First-principles data

crystal & case & method & remark & result \\
\hline
CoCl$_2$(10$\bar{1}$4) surface & reaction Co* + 2 Cl* + HCOOH(g) → Co vacancy + CoCl(HCOO)(g) + HCl(g) at a top Co atom (originally bonded to 5 Cl), 1.49 nm² surface cell & HSE06-D3(BJ)//r²SCAN+rVV10 & r2SCAN+rVV10 missed its lab check on which materials etch & overall reaction energy per atom removed 3.27 eV \\
decomposition CH$_2$NCH* → CH$_2$NC* + H* over Si-terminated IrSi(011), indexed with b < a < c & - & harmonic transition-state theory on r²SCAN+rVV10//rev-vdW-DF2 & the same calculation in rev-vdW-DF2 missed its lab check on barriers & log10 k$_f$(200 °C) in s⁻¹ 5.7; log10 k$_f$(300 °C) in s⁻¹ 7.0; log10 k$_f$(400 °C) in s⁻¹ 7.9; log10 of the reverse rate coefficient in s⁻¹ per surface site at 300 °C, for unit coverages of the reacting species 5.3 \\
O dangling bond on an O with a single Si neighbor near the interface of amorphous SiO$_2$ on single-layer MoS$_2$ & 0.5 Å into the amorphous SiO2 from interface 1, Fermi level at the VBM of monolayer MoS2, against H2 molecules & HISS & one site in one model; not checked against measurements & defect formation energy from the H-passivated site, charge state -1 3.87 eV \\
Fe in place of Ti paired with a vacancy of O at the head-to-tail 90° domain wall on (101) in tetragonal PbTiO3 & charge +1, defect at (0.5, 0.5, 0.5) and (0.5, 0.5, 0) of the non-polar parent's cell, one defect per 89 Å² of wall & r²SCAN+rVV10 & not checked against measurements; the periodic cell distorts the wall's potential step; uncorrected for its images' field, which can attract the wall & trapping energy of the defect at the domain wall, positive if attractive 0.264 eV; magnitude of the energy change of the defect from one domain to the other 0.138 eV \\